Calculations on cubic Hf4Ru3Rh (space group #229) with r2SCAN yield an enthalpy of formation of -0.86 eV/atom.